Co substituting for Si at the Σ9 (221)[1-10] symmetric tilt grain boundary in fluorite CoSi2, one antisite atom per 1.27 nm² by r2SCAN (remark: not checked against measurements; a lower, rearranged form isn't counted; the antisite atom relaxes over 1 Å off that site) => solute binding energy at the most stable site relative to a substitutional site in bulk CoSi2, negative if bound -0.65 eV
P substituting for Co at the coincidence interface of Si-terminated CoSi2(111) with N-terminated WC-type TaN(0001), substituting for Co 1.5 Å from the interface plane, one solute atom per 0.86 nm², matched at 7:12 surface cells, rotated by 10.9°, TaN strained by -2.2% and -2.2% by r2SCAN (remark: not checked against measurements; an idealized interface, with no sites tried inside the TaN; a lower structure may exist; the clean interface may be only metastable) => segregation energy E_seg (zero: solute substituting in bulk CoSi2, negative: bound) 0.06 eV
Cl substituting for Si at the coincidence interface of Si-terminated CoSi2(111) with Si-terminated 3C-SiC(111), substituting on the most open Si site, one solute atom per 1.10 nm², matched at 9:13 surface cells, rotated by 13.9°, SiC strained by 1.5% and 1.5% by r2SCAN (remark: not checked against measurements; an idealized interface, with no sites tried inside the SiC) => segregation energy E_seg (zero: solute substituting in bulk CoSi2, negative: bound) -1.65 eV
Ti substituting for Co at the coincidence interface of Si-terminated CoSi2(111) with β-Si3N4(0001), one solute atom per 0.49 nm², matched at 4:1 surface cells, rotated by 0°, Si3N4 strained by -1.2% and -1.2% by RPBE (remark: not checked against measurements; an idealized interface, with no sites tried inside the Si3N4) => solute binding energy at the most stable site relative to a substitutional site in bulk CoSi2, negative if bound -0.46 eV